Computed values

trigonal Ac4 C1 I1 Ir1 Se1 (#156), spin-orbit: if heavy | Eliashberg theory (on r²SCAN's linear response, with PBEsol's spin-orbit correction) | r2SCAN superconducting transition temperature from isotropic Eliashberg theory including any spin-orbit correction 0.0 K | anisotropic Migdal–Eliashberg critical temperature Tc (r²SCAN, SOC-corrected where applicable) 1.0 K | λep (r2SCAN, with any SOC correction) 0.38 | r2SCAN logarithmically averaged phonon energy ħω_log, with the spin-orbit coupling correction if any 9.9 meV | Sommerfeld constant from r2SCAN with any spin-orbit coupling correction included 8.15 mJ/(mol K²) | electron–phonon coupling constant times mean square phonon energy 96 meV²
cubic Cu3 H1 Si1 (#221), spin-orbit: if heavy | isotropic Eliashberg theory in r²SCAN | r2SCAN superconducting transition temperature from isotropic Eliashberg theory including any spin-orbit correction 2.4 K
NaCaGa4P4 (P-3m1), spin-orbit: if heavy | isotropic Eliashberg theory in r²SCAN | r2SCAN superconducting transition temperature from isotropic Eliashberg theory including any spin-orbit correction 2.2 K
tetragonal Ag1 Be3 Cu5 Li1 (#99), spin-orbit: if heavy | isotropic Eliashberg theory in r²SCAN | r2SCAN superconducting transition temperature from isotropic Eliashberg theory including any spin-orbit correction 0.0 K
tetragonal Cu1 Te1 (#129), spin-orbit: if heavy | Eliashberg theory (on r²SCAN's linear response, with PBEsol's spin-orbit correction) (remark: relaxed again to a c axis 9% longer than its try's) | r2SCAN superconducting transition temperature from isotropic Eliashberg theory including any spin-orbit correction 0.2 K | anisotropic Migdal–Eliashberg critical temperature Tc (r²SCAN, SOC-corrected where applicable) 0.3 K | λep (r2SCAN, with any SOC correction) 0.43 | Sommerfeld constant from r2SCAN with any spin-orbit coupling correction included 3.09 mJ/(mol K²)
trigonal Al4 C4 Ti1 (#164), spin-orbit: if heavy | isotropic Eliashberg theory in r²SCAN | r2SCAN superconducting transition temperature from isotropic Eliashberg theory including any spin-orbit correction 0.0 K
orthorhombic H4 Li1 Ni2 (#63), spin-orbit: if heavy | isotropic Eliashberg theory in r²SCAN | r2SCAN superconducting transition temperature from isotropic Eliashberg theory including any spin-orbit correction 0.0 K
Sc8O6N (Fm-3m), spin-orbit: if heavy | isotropic Eliashberg theory in r²SCAN | r2SCAN superconducting transition temperature from isotropic Eliashberg theory including any spin-orbit correction 3.3 K
Ti4NbC3N2 (Immm) | isotropic Eliashberg theory in r²SCAN | r2SCAN superconducting transition temperature from isotropic Eliashberg theory including any spin-orbit correction 6.0 K
trigonal Mg1 Sc3 Tc15 V1 Zr4 (#156), spin-orbit: if heavy | isotropic Eliashberg theory in r²SCAN | r2SCAN superconducting transition temperature from isotropic Eliashberg theory including any spin-orbit correction 9.3 K
body-centered cubic Nb | isotropic Eliashberg theory in r²SCAN | r2SCAN superconducting transition temperature from isotropic Eliashberg theory including any spin-orbit correction 16.5 K
cubic N7 Y2 Zr6 (#225), spin-orbit: if heavy | isotropic Eliashberg theory in r²SCAN | r2SCAN superconducting transition temperature from isotropic Eliashberg theory including any spin-orbit correction 3.7 K
orthorhombic La5 Pd4 S1 (#71), spin-orbit: if heavy | isotropic Eliashberg theory in r²SCAN | r2SCAN superconducting transition temperature from isotropic Eliashberg theory including any spin-orbit correction 1.4 K
orthorhombic S3 Sc4 (#65) | isotropic Eliashberg theory in r²SCAN | r2SCAN superconducting transition temperature from isotropic Eliashberg theory including any spin-orbit correction 0.1 K
L12 MgAl3, spin-orbit: if heavy | isotropic Eliashberg theory in r²SCAN | r2SCAN superconducting transition temperature from isotropic Eliashberg theory including any spin-orbit correction 0.4 K
tetragonal Nb2 Pb2 Te1 (#129), spin-orbit: if heavy | Eliashberg theory (on r²SCAN's linear response, with PBEsol's spin-orbit correction) | r2SCAN superconducting transition temperature from isotropic Eliashberg theory including any spin-orbit correction 4.3 K | anisotropic Migdal–Eliashberg critical temperature Tc (r²SCAN, SOC-corrected where applicable) 4.9 K | λ 0.90 | r2SCAN logarithmically averaged phonon energy ħω_log, with the spin-orbit coupling correction if any 8.3 meV | Sommerfeld constant from r2SCAN with any spin-orbit coupling correction included 11.45 mJ/(mol K²) | intrinsic London penetration depth from r²SCAN, with any correction for spin-orbit coupling 87 nm